First-principles data

r²SCAN on r²SCAN+rVV10 geometries gives a surface Hf atom (bonded to 6 O, and to O of the adsorbate; 1.1 Å below the adsorbate-free surface's top heavy atom) beside intact adsorbed SiMe3(OMe) on bare monoclinic HfO2(-111) (coverage 0.76 per nm²) a Bader atomic charge q(Hf) in the electronic ground state of 2.67 e and a q$_{Bader}$(Hf) with the core hole (hole charge included) of 2.80 e.